Computed values

| Formula | Symmetry | System | Functional | Remark | Calculated energy band gap [eV] | measured |
|---|---|---|---|---|---|---|
| Ru5Cu3 | P-6m2 | on the lattice of Ru5Pt3 | r2SCAN | - | 0.00 | - |
| CaCoOS | Cmc2₁, no. 36 | - | HSE06 | - | 3.24 | - |
| YCuZn₄ | R3m, no. 160 | - | SG4 | - | 0.00 | - |
| La₃O₄Br | P4/mmm, no. 123 | - | HISS | - | 4.44 | - |
| Pd₂PtTeS₄Se | P1, no. 1 | - | PBEsol+DMFT | - | 0.00 | - |
| γ-Mg₂SiO₄ | - | - | PBE0-1/3 | - | 8.63 | Mg2SiO4 (forsterite, olivine, Pnma): band gap = 8.8 eV (approximate) |
| Li₆YLuAs₄ | C2/m, no. 12 | under biaxial strain of +3% in the (100) plane, other dimensions fixed | TASK | - | 1.11 | - |
| InAlSb₂ | P4̄m2, no. 115 | under biaxial strain of +2% in the (001) plane, other dimensions fixed | HSE06 | - | 0.89 | - |
| NbMo₃Se₈ | P6̄m2, no. 187 | - | MN15-L | - | 0.00 | - |
| HfMnAu₄ | C2/m, no. 12 | under +3% shear between [010] and [100] | r2SCAN | - | 0.00 | - |
| SiGe₃O₈ | C2, no. 5 | - | PBEsol | - | 3.75 | - |
| PbZn3Se4 | R3m | - | r2SCAN | - | 0.93 | - |
| MgCd₂O₃ | Cc, no. 9 | - | LDA | - | 0.48 | - |
| RbAgS | P6̄m2, no. 187 | - | r2SCANh | - | 1.24 | - |
| SnCuGe | F4̄3m, no. 216 | - | HISS | - | 0.00 | - |
| ScTiPd₂ | P4/mmm, no. 123 | - | HSE06 | - | 0.00 | - |
| La₂Y₂PSbBi₂ | P2/m, no. 10 | - | WC | - | 0.00 | - |
| LaPtAs | I4₁md, no. 109 | under biaxial strain of +3% in the (110) plane, other dimensions fixed | HSE06 | - | 0.00 | - |
| Rb₂CsKAg₄S₄ | C2/m, no. 12 | biaxial ε∥ = -1%, (100) plane | HSE06 | - | 1.32 | - |
| NaKH₂ | R3m, no. 160 | - | DD-RSH-CAM | - | 5.48 | - |
| VMnIrNi | Pmmm, no. 47 | ε_[100] = +1%, uniaxial | optB88-vdW | doubtful | 0.00 | - |
| Mg2SSe | I-42d | - | r2SCAN+D4 | - | 3.68 | - |
| CaMgTi₄O₈ | Amm2, no. 38 | - | HISS | doubtful | 1.46 | - |
| TaPt5 | C2/m | - | optB86b-vdW | - | 0.00 | - |